Computed values

Within r²SCAN, a Zn atom (bonded to 4 O; 2.90 Å from the defect) at interstitial H (charge -1; as a hydroxyl; nearest metals In at 2.5 Å, Ga at 2.6 Å, In at 2.8 Å, In at 2.8 Å and Zn at 2.9 Å) in amorphous InGaZnO4 of low density (5.53 g/cm³) (remark: not checked against measurements; a learned potential made the glass; it may ionize in a larger cell; metals trap two of the electrons, and in HSE06 such forms are almost never as stable as charge +1; without the cell's charged background, about 0.2 eV higher per unit of positive charge; with the core hole its sign may differ) is found to have a Zn 1s binding energy shift without final-state effects, relative to the Zn average in the defect-free film of -0.02 eV and a Zn 1s binding energy shift in the initial-state approximation, relative to the same atom without the defect of -0.20 eV.
Within r²SCAN, a Zn atom (bonded to 4 O; 3.79 Å from the defect) at an O vacancy (charge +2; the missing O was bonded to 1 In and 2 Ga; nearest metals In at 2.2 Å, Ga at 3.0 Å, Ga at 3.0 Å, Zn at 3.1 Å and Ga at 3.4 Å) in In-Ga-Zn oxide (amorphous, 1:1:2 metal atomic ratio) (remark: not checked against measurements; a learned potential made the glass; without the cell's charged background, about 0.2 eV higher per unit of positive charge; with the core hole its sign may differ) is found to have a Zn 1s binding energy shift without final-state effects, relative to the Zn average in the defect-free film of 0.20 eV and a Zn 1s binding energy shift in the initial-state approximation, relative to the same atom without the defect of 0.18 eV.
A Zn atom (bonded to 5 O; 3.57 Å from the defect) at an O vacancy (charge 0; the missing O was bonded to 2 Ga and 1 Zn; nearest metals Ga at 1.3 Å, Ga at 1.3 Å, Zn at 3.0 Å, Zn at 3.0 Å and Zn at 3.5 Å) in In-Ga-Zn oxide (amorphous, 1:3:6 metal atomic ratio) was studied in r²SCAN (remark: not checked against measurements; a learned potential made the glass; includes a lasting rearrangement of the glass; with the core hole its sign may differ), where its Zn 1s binding energy shift without final-state effects, relative to the Zn average in the defect-free film equals -0.06 eV and its Zn 1s binding energy shift in the initial-state approximation, relative to the same atom without the defect equals -0.08 eV.
Within r²SCAN, a Zn atom (bonded to 4 O and 1 H; to 4 O without the defect; 2.03 Å from the defect) at an O vacancy holding one H (charge +1; as H on metal; the missing O was bonded to 2 Ga and 1 Zn; nearest metals Ga at 1.8 Å, Zn at 2.1 Å, Ga at 2.3 Å, Zn at 2.9 Å and In at 3.2 Å) in In-Ga-Zn oxide (amorphous, 2:1:2 metal atomic ratio) (remark: not checked against measurements; a learned potential made the glass; without the cell's charged background, about 0.2 eV higher per unit of positive charge; with the core hole its sign may differ) is found to have a Zn 1s binding energy shift without final-state effects, relative to the Zn average in the defect-free film of 0.39 eV and a Zn 1s binding energy shift in the initial-state approximation, relative to the same atom without the defect of 0.05 eV.
Within r²SCAN, a Zn atom (bonded to 6 O; 2.58 Å from the defect) at interstitial H (charge +1; as a hydroxyl; nearest metals In at 2.6 Å, Zn at 2.6 Å, In at 2.6 Å, In at 2.6 Å and In at 2.7 Å) in In-Ga-Zn oxide (amorphous, 5:1:3 metal atomic ratio) (remark: not checked against measurements; a learned potential made the glass; without the cell's charged background, about 0.2 eV higher per unit of positive charge; with the core hole its sign may differ) is found to have a Zn 1s binding energy shift without final-state effects, relative to the Zn average in the defect-free film of -0.20 eV and a Zn 1s binding energy shift in the initial-state approximation, relative to the same atom without the defect of 0.22 eV.
A Zn atom (bonded to 4 O; 3.79 Å from the defect) at an O vacancy holding two H (charge 0; as two H on metals; the missing O was bonded to 4 In; nearest metals In at 2.1 Å, In at 2.2 Å, In at 2.2 Å, In at 2.3 Å and Zn at 3.5 Å) in amorphous indium-zinc oxide (1:1 In:Zn) was studied in r²SCAN (remark: not checked against measurements; a learned potential made the glass; with the core hole its sign may differ), where its Zn 1s binding energy shift without final-state effects, relative to the Zn average in the defect-free film equals -0.10 eV and its Zn 1s binding energy shift in the initial-state approximation, relative to the same atom without the defect equals -0.32 eV.
Within r²SCAN, a Zn atom (bonded to 4 O; 2.80 Å from the defect) at an O vacancy holding two H (charge +2; as one H on metal and a hydroxyl; the missing O was bonded to 2 Ga and 1 Zn; nearest metals Ga at 1.4 Å, Zn at 1.9 Å, Ga at 2.3 Å, Zn at 3.6 Å and Zn at 3.6 Å) in amorphous gallium-zinc oxide (1:5 Ga:Zn) (remark: not checked against measurements; a learned potential made the glass; includes a lasting rearrangement of the glass; without the cell's charged background, about 0.2 eV higher per unit of positive charge; with the core hole its sign may differ) is found to have a Zn 1s binding energy shift without final-state effects, relative to the Zn average in the defect-free film of -0.33 eV and a Zn 1s binding energy shift in the initial-state approximation, relative to the same atom without the defect of -0.36 eV.
A Zn atom (bonded to 3 O; to 4 O without the defect; 1.67 Å from the defect) at an O vacancy (charge 0; the missing O was bonded to 2 In and 2 Zn; nearest metals Zn at 1.7 Å, In at 1.8 Å, In at 2.1 Å, Zn at 2.9 Å and Zn at 3.5 Å) in amorphous indium-zinc oxide (1:2 In:Zn) was studied in r²SCAN (remark: not checked against measurements; a learned potential made the glass; it may ionize in a larger cell; with the core hole its sign may differ), where its Zn 1s binding energy shift without final-state effects, relative to the Zn average in the defect-free film equals 0.57 eV and its Zn 1s binding energy shift in the initial-state approximation, relative to the same atom without the defect equals 0.61 eV.
A Zn atom (bonded to 4 O; 3.42 Å from the defect) at an O vacancy holding one H (charge +1; as H on metal; the missing O was bonded to 1 Ga and 2 Zn; nearest metals Ga at 1.7 Å, Zn at 1.9 Å, Zn at 2.9 Å, Ga at 3.4 Å and Zn at 3.4 Å) in In-Ga-Zn oxide (amorphous, 1:1:4 metal atomic ratio) was studied in r²SCAN (remark: not checked against measurements; a learned potential made the glass; without the cell's charged background, about 0.2 eV higher per unit of positive charge; with the core hole its sign may differ), where its Zn 1s binding energy shift without final-state effects, relative to the Zn average in the defect-free film equals 0.50 eV and its Zn 1s binding energy shift in the initial-state approximation, relative to the same atom without the defect equals -0.01 eV.
A Zn atom (neighbours O at 1.91, 1.94 and 2.05 Å; nearest metal Zn at 2.74 Å; 3.91 Å from the defect) at interstitial H (charge +1; as a hydroxyl; nearest metals Zn at 2.3 Å, Zn at 2.4 Å, Zn at 2.5 Å, Zn at 2.6 Å and Zn at 2.7 Å) in amorphous indium-zinc oxide (1:3 In:Zn) was studied in r²SCAN (remark: not checked against measurements; a learned potential made the glass; without the cell's charged background, about 0.2 eV higher per unit of positive charge; with the core hole its sign may differ), where its Zn 1s binding energy shift without final-state effects, relative to the Zn average in the defect-free film equals 1.04 eV and its Zn 1s binding energy shift in the initial-state approximation, relative to the same atom without the defect equals 0.45 eV.
A Zn atom (bonded to 4 O; 3.36 Å from the defect) at interstitial H (charge -1; as H on metal; nearest metals Zn at 1.7 Å, Zn at 2.1 Å, Ga at 2.5 Å, In at 3.2 Å and Zn at 3.4 Å) in amorphous In-Ga-Zn oxide (In:Ga:Zn = 1:3:2) was studied in r²SCAN (remark: not checked against measurements; a learned potential made the glass; usually not the lowest form at this charge; without the cell's charged background, about 0.2 eV higher per unit of positive charge; with the core hole its sign may differ), where its Zn 1s binding energy shift without final-state effects, relative to the Zn average in the defect-free film equals 0.27 eV and its Zn 1s binding energy shift in the initial-state approximation, relative to the same atom without the defect equals -0.10 eV.
A Zn atom (bonded to 4 O; 3.73 Å from the defect) at interstitial H (charge -1; as a hydroxyl; nearest metals Ga at 2.3 Å, Ga at 2.4 Å, Ga at 2.5 Å, In at 2.5 Å and In at 2.8 Å) in In-Ga-Zn oxide (amorphous, 2:3:1 metal atomic ratio) was studied in r²SCAN (remark: not checked against measurements; a learned potential made the glass; it may ionize in a larger cell; metals trap two of the electrons, and in HSE06 such forms are almost never as stable as charge +1; without the cell's charged background, about 0.2 eV higher per unit of positive charge; with the core hole its sign may differ), where its Zn 1s binding energy shift without final-state effects, relative to the Zn average in the defect-free film equals -0.13 eV and its Zn 1s binding energy shift in the initial-state approximation, relative to the same atom without the defect equals -0.05 eV.
A Zn atom (neighbours O at 1.93, 1.95, 1.97 and 1.98 Å; nearest metal In at 3.13 Å) in amorphous indium-zinc oxide (2:1 In:Zn) (non-defective cell, melt-quench realization 2) was studied in r²SCAN (remark: not checked against measurements; a learned potential made the glass), where its Zn 1s binding energy shift without final-state effects, relative to the Zn average in the defect-free film equals -0.50 eV.
A Zn atom (bonded to 4 O; 3.70 Å from the defect) at interstitial H (charge -1; as H on metal; nearest metals Ga at 1.6 Å, Ga at 2.1 Å, Ga at 2.9 Å, Zn at 3.1 Å and Zn at 3.2 Å) in amorphous gallium-zinc oxide (2:1 Ga:Zn) was studied in r²SCAN (remark: not checked against measurements; a learned potential made the glass; usually not the lowest form at this charge; includes a lasting rearrangement of the glass; without the cell's charged background, about 0.2 eV higher per unit of positive charge; with the core hole its sign may differ), where its Zn 1s binding energy shift without final-state effects, relative to the Zn average in the defect-free film equals -0.37 eV and its Zn 1s binding energy shift in the initial-state approximation, relative to the same atom without the defect equals -0.08 eV.
Within r²SCAN, a Zn atom (bonded to 4 O; 3.33 Å from the defect) at an O vacancy holding two H (charge +2; as one H on metal and a hydroxyl; the missing O was bonded to 1 Ga and 3 Zn; nearest metals Ga at 1.9 Å, Zn at 1.9 Å, Zn at 2.1 Å, Zn at 2.8 Å and Zn at 3.3 Å) in amorphous gallium-zinc oxide (1:2 Ga:Zn) (remark: not checked against measurements; a learned potential made the glass; without the cell's charged background, about 0.2 eV higher per unit of positive charge; with the core hole its sign may differ) is found to have a Zn 1s binding energy shift without final-state effects, relative to the Zn average in the defect-free film of 0.37 eV and a Zn 1s binding energy shift in the initial-state approximation, relative to the same atom without the defect of 0.22 eV.
A Zn atom (bonded to 5 O; 3.56 Å from the defect) at an O vacancy (charge 0; the missing O was bonded to 2 Ga and 2 Zn; nearest metals Ga at 1.5 Å, Ga at 1.7 Å, Zn at 2.5 Å, Zn at 2.6 Å and Ga at 3.3 Å) in amorphous gallium-zinc oxide (5:1 Ga:Zn) was studied in r²SCAN (remark: not checked against measurements; a learned potential made the glass; with the core hole its sign may differ), where its Zn 1s binding energy shift without final-state effects, relative to the Zn average in the defect-free film equals 0.00 eV and its Zn 1s binding energy shift in the initial-state approximation, relative to the same atom without the defect equals -0.10 eV.
Within r²SCAN, a Zn atom (bonded to 4 O; 2.92 Å from the defect) at interstitial H (charge -1; as a hydroxyl; nearest metals Zn at 2.5 Å, Ga at 2.6 Å, Zn at 2.6 Å, Zn at 2.6 Å and In at 2.7 Å) in In-Ga-Zn oxide (amorphous, 3:1:2 metal atomic ratio) (remark: not checked against measurements; a learned potential made the glass; it may ionize in a larger cell; metals trap two of the electrons, and in HSE06 such forms are almost never as stable as charge +1; includes a lasting rearrangement of the glass; without the cell's charged background, about 0.2 eV higher per unit of positive charge; with the core hole its sign may differ) is found to have a Zn 1s binding energy shift without final-state effects, relative to the Zn average in the defect-free film of 0.26 eV and a Zn 1s binding energy shift in the initial-state approximation, relative to the same atom without the defect of -0.41 eV.
A Zn atom (bonded to 4 O; 3.96 Å from the defect) at an O vacancy (charge 0; the missing O was bonded to 1 In, 1 Ga and 1 Zn; nearest metals Zn at 1.5 Å, Ga at 1.7 Å, In at 2.1 Å, Ga at 2.9 Å and Zn at 3.5 Å) in In-Ga-Zn oxide (amorphous, 2:1:1 metal atomic ratio) was studied in r²SCAN (remark: not checked against measurements; a learned potential made the glass; with the core hole its sign may differ), where its Zn 1s binding energy shift without final-state effects, relative to the Zn average in the defect-free film equals 0.09 eV and its Zn 1s binding energy shift in the initial-state approximation, relative to the same atom without the defect equals -0.01 eV.
A Zn atom (bonded to 4 O; 2.74 Å from the defect) at an O vacancy (charge +2; the missing O was bonded to 1 In and 3 Zn; nearest metals Zn at 2.2 Å, Zn at 2.6 Å, In at 2.7 Å, Zn at 2.7 Å and Zn at 3.3 Å) in In-Ga-Zn oxide (amorphous, 3:1:1 metal atomic ratio) was studied in r²SCAN (remark: not checked against measurements; a learned potential made the glass; without the cell's charged background, about 0.2 eV higher per unit of positive charge; with the core hole its sign may differ), where its Zn 1s binding energy shift without final-state effects, relative to the Zn average in the defect-free film equals 0.15 eV and its Zn 1s binding energy shift in the initial-state approximation, relative to the same atom without the defect equals 0.01 eV.